At the r2SCAN+rVV10 level, an unsupported (001) nanosheet comprising 4 cationic layers of orthorhombic Pca21-Hf0.5Zr0.5O2 (after uptake of 2 H2O on each of the two surfaces of a 26 Å² cell, polar axis [001], Hf and Zr occupying alternate planes, face polarity assigned from the original cut) (remark: not checked against measurements; the film left that phase as it relaxed, and what it became depends on the search) shows an average cation Bader charge in cation layer 1 (counted from the positive polar surface) of 2.69 e, an average cation Bader charge in cation layer 2 (counted from the positive polar surface) of 2.67 e, an average cation Bader charge in cation layer 3 (counted from the positive polar surface) of 2.67 e and an average cation Bader charge in cation layer 4 (counted from the positive polar surface) of 2.69 e.
At the r2SCAN+rVV10 level, a vacuum-separated HfO2 (-111) slab containing 5 cation layers and constructed from the monoclinic structure (space group P21/c) (adsorbate density 1 H2O/44 Å² on each face) (remark: not checked against measurements) shows a mean cation q_Bader (cation layer 1 from the surface, two-face average) of 2.65 e, a mean cation q_Bader (cation layer 2 from the surface, two-face average) of 2.66 e and a mean cation q_Bader (cation layer 3 from the surface, two-face average) of 2.65 e.
At the r2SCAN+rVV10 level, a vacuum-separated ZrO2 (-111) slab containing 5 cation layers and constructed from the monoclinic structure (space group P21/c) (p(2×1) cell, clean slab) (remark: not checked against measurements) shows a mean cation q_Bader (cation layer 1 from the surface, two-face average) of 2.64 e, a mean cation q_Bader (cation layer 2 from the surface, two-face average) of 2.68 e and a mean cation q_Bader (cation layer 3 from the surface, two-face average) of 2.68 e.